Computed values

With Boltzmann equation in the hybrid HSE06, we obtain for BeCuO2 in P42/mmc (temperature: 300) a mean relative phonon linewidth at 300 K (BTE, HSE06) of 0.46 % and a ratio of coherences' conductivity κC to total lattice thermal conductivity at 300 K (Boltzmann equation, HSE06) of 0.49 %.

Calculations on Cs3Ga2As3O12 in Cm (temperature: 300) with Boltzmann equation in the hybrid HSE06 yield a mean relative phonon linewidth at 300 K (BTE, HSE06) of 30.45 %.

With Boltzmann equation in the hybrid HSE06, we obtain for ThBa6O8 in Fm-3m (temperature: 300) a mean relative phonon linewidth at 300 K (BTE, HSE06) of 8.86 %.

Calculations on Gd2Si2O7 in C2/m (temperature: 300) with Boltzmann equation in the hybrid HSE06 yield a mean relative phonon linewidth at 300 K (BTE, HSE06) of 1.89 % and a ratio of coherences' conductivity κC to total lattice thermal conductivity at 300 K (Boltzmann equation, HSE06) of 3.46 %.

With Boltzmann equation in the hybrid HSE06, we obtain for MnGe3O8 in Cmmm (temperature: 300) a mean relative phonon linewidth at 300 K (BTE, HSE06) of 0.83 % and a ratio of coherences' conductivity κC to total lattice thermal conductivity at 300 K (Boltzmann equation, HSE06) of 1.29 %.

Calculations on Ba2SrCoO6 in P-1 (temperature: 300) with Boltzmann equation in the hybrid HSE06 yield a mean relative phonon linewidth at 300 K (BTE, HSE06) of 8.85 %.

With Boltzmann equation in the hybrid HSE06, we obtain for CuCsO in Cmce (temperature: 300) a mean relative phonon linewidth at 300 K (BTE, HSE06) of 8.92 %.

Calculations on PtCuO2 in Pmna (temperature: 300) with Boltzmann equation in the hybrid HSE06 yield a mean relative phonon linewidth at 300 K (BTE, HSE06) of 0.52 % and a ratio of coherences' conductivity κC to total lattice thermal conductivity at 300 K (Boltzmann equation, HSE06) of 0.19 %.

With Boltzmann equation in the hybrid HSE06, we obtain for Pt2CdCuO6 in Cmmm (temperature: 300) a mean relative phonon linewidth at 300 K (BTE, HSE06) of 0.64 % and a ratio of coherences' conductivity κC to total lattice thermal conductivity at 300 K (Boltzmann equation, HSE06) of 0.59 %.

With Boltzmann equation in the hybrid HSE06, we obtain for Cu2YGdO4 in R-3m (temperature: 300) a mean relative phonon linewidth at 300 K (BTE, HSE06) of 1.90 % and a ratio of coherences' conductivity κC to total lattice thermal conductivity at 300 K (Boltzmann equation, HSE06) of 0.85 %.

With Boltzmann equation in the hybrid HSE06, we obtain for Co5CaO10 in C2/c (temperature: 300) a mean relative phonon linewidth at 300 K (BTE, HSE06) of 0.55 %.

With Boltzmann equation in the hybrid HSE06, we obtain for NiCl2O6 in P21 (temperature: 300) a mean relative phonon linewidth at 300 K (BTE, HSE06) of 7.31 % and a ratio of coherences' conductivity κC to total lattice thermal conductivity at 300 K (Boltzmann equation, HSE06) of 46.17 %.

Calculations on Cs2I4O11 in P21 (temperature: 300) with Boltzmann equation in the hybrid HSE06 yield a mean relative phonon linewidth at 300 K (BTE, HSE06) of 8.68 %.

Calculations on Co3CrO6 in R3 (temperature: 300) with Boltzmann equation in the hybrid HSE06 yield a mean relative phonon linewidth at 300 K (BTE, HSE06) of 0.34 % and a ratio of coherences' conductivity κC to total lattice thermal conductivity at 300 K (Boltzmann equation, HSE06) of 0.20 %.

With Boltzmann equation in the hybrid HSE06, we obtain for Cu5ZnPt2O8 in Immm (temperature: 300) a mean relative phonon linewidth at 300 K (BTE, HSE06) of 1.11 % and a ratio of coherences' conductivity κC to total lattice thermal conductivity at 300 K (Boltzmann equation, HSE06) of 1.43 %.

With Boltzmann equation in the hybrid HSE06+D3, we obtain for V2BrClF4 in P2/m (temperature: 300) a mean relative phonon linewidth at 300 K (BTE, HSE06) of 2.31 % and a ratio of coherences' conductivity κC to total lattice thermal conductivity at 300 K (Boltzmann equation, HSE06) of 5.56 %.

With Boltzmann equation in the hybrid HSE06, we obtain for CuTlF6 in R-3 (temperature: 300) a mean relative phonon linewidth at 300 K (BTE, HSE06) of 3.77 % and a ratio of coherences' conductivity κC to total lattice thermal conductivity at 300 K (Boltzmann equation, HSE06) of 6.33 %.

With Boltzmann equation in the hybrid HSE06, we obtain for Mg3VO4 in Cmmm (temperature: 300, grain: 20) a mean relative phonon linewidth at 300 K (BTE, HSE06) of 0.75 % and a ratio of coherences' conductivity κC to total lattice thermal conductivity at 300 K (Boltzmann equation, HSE06) of 1.56 %.

With Boltzmann equation in the hybrid HSE06, we obtain for NiPbNa2O4 in P2/m (temperature: 300) a mean relative phonon linewidth at 300 K (BTE, HSE06) of 2.93 % and a ratio of coherences' conductivity κC to total lattice thermal conductivity at 300 K (Boltzmann equation, HSE06) of 5.39 %.

With Boltzmann equation in the hybrid HSE06, we obtain for Ti2O3 in Immm (temperature: 300) a mean relative phonon linewidth at 300 K (BTE, HSE06) of 1.77 % and a ratio of coherences' conductivity κC to total lattice thermal conductivity at 300 K (Boltzmann equation, HSE06) of 1.49 %.

With Boltzmann equation in the hybrid HSE06, we obtain for calcite-type FeBO3 (temperature: 300) a mean relative phonon linewidth at 300 K (BTE, HSE06) of 1.17 % and a ratio of coherences' conductivity κC to total lattice thermal conductivity at 300 K (Boltzmann equation, HSE06) of 2.41 %.

With Boltzmann equation in the hybrid HSE06, we obtain for Mg5CuO6 in C2/m a mean relative phonon linewidth at 300 K (BTE, HSE06) of 1.43 %.

With Boltzmann equation in the hybrid HSE06, we obtain for Ni2Cr2Ge2O9 in P-3c1 (temperature: 300) a mean relative phonon linewidth at 300 K (BTE, HSE06) of 1.02 % and a ratio of coherences' conductivity κC to total lattice thermal conductivity at 300 K (Boltzmann equation, HSE06) of 3.34 %.

Calculations on CoCr(BO3)2 in R-3 (temperature: 300) with Boltzmann equation in the hybrid HSE06 yield a mean relative phonon linewidth at 300 K (BTE, HSE06) of 0.57 % and a ratio of coherences' conductivity κC to total lattice thermal conductivity at 300 K (Boltzmann equation, HSE06) of 0.53 %.